Crystal & Symmetry & Functional & Result \\
\hline
SnNS & P21/c & r2SCAN + SOC & valence-band spin splitting Δv 0.00 meV; valence-band spin-splitting coefficient α 0.00 eV Å; energy separation of the spin-split conduction bands 0.00 meV; spin-splitting coefficient α for conduction electrons 0.00 eV Å \\
C13H9N5O5Zn & C2/c & r2SCAN + SOC & valence-band spin splitting Δv 0.00 meV; valence-band spin-splitting coefficient α 0.00 eV Å; energy separation of the spin-split conduction bands 0.00 meV; spin-splitting coefficient α for conduction electrons 0.00 eV Å \\
CaHgP2O7 & P-1 & r2SCAN + SOC & valence-band spin splitting Δv 0.00 meV; valence-band spin-splitting coefficient α 0.00 eV Å; energy separation of the spin-split conduction bands 0.00 meV; spin-splitting coefficient α for conduction electrons 0.00 eV Å \\
SrTaAsO6 & P312 & r2SCAN + SOC & valence-band spin splitting Δv 29 meV; valence-band spin-splitting coefficient α 0.13 eV Å; energy separation of the spin-split conduction bands 0.00 meV; spin-splitting coefficient α for conduction electrons 0.06 eV Å \\
AcZrSbO6 & P-31c & r2SCAN + SOC & valence-band spin splitting Δv 0.00 meV; valence-band spin-splitting coefficient α 0.00 eV Å; energy separation of the spin-split conduction bands 0.00 meV; spin-splitting coefficient α for conduction electrons 0.00 eV Å \\
SrYAgSe3 & C2/m & r2SCAN + SOC & valence-band spin splitting Δv 0.00 meV; valence-band spin-splitting coefficient α 0.00 eV Å; energy separation of the spin-split conduction bands 0.00 meV; spin-splitting coefficient α for conduction electrons 0.00 eV Å \\
C17H14AgClN2O5 & P21/m & r2SCAN + SOC & valence-band spin splitting Δv 0.00 meV; valence-band spin-splitting coefficient α 0.00 eV Å; energy separation of the spin-split conduction bands 0.00 meV; spin-splitting coefficient α for conduction electrons 0.00 eV Å \\
C16H12O2 & P21 & r2SCAN + SOC & valence-band spin splitting Δv 0.00 meV; energy separation of the spin-split conduction bands 0.00 meV \\
C6H8BaO10S2 & P-1 & r2SCAN + SOC & valence-band spin splitting Δv 0.00 meV; valence-band spin-splitting coefficient α 0.00 eV Å; energy separation of the spin-split conduction bands 0.00 meV; spin-splitting coefficient α for conduction electrons 0.00 eV Å \\
PbO2 & C2/m & r2SCAN + SOC & valence-band spin splitting Δv 0.00 meV; valence-band spin-splitting coefficient α 0.00 eV Å; energy separation of the spin-split conduction bands 0.00 meV; spin-splitting coefficient α for conduction electrons 0.00 eV Å \\
tetragonal strontium acetylide & I4/mmm & r2SCAN + SOC & valence-band spin splitting Δv 0.00 meV; valence-band spin-splitting coefficient α 0.00 eV Å; energy separation of the spin-split conduction bands 0.00 meV; spin-splitting coefficient α for conduction electrons 0.00 eV Å \\
Cs2Al(NO3)5 & P3121 & r2SCAN + SOC & valence-band spin splitting Δv 1 meV; energy separation of the spin-split conduction bands 0.00 meV \\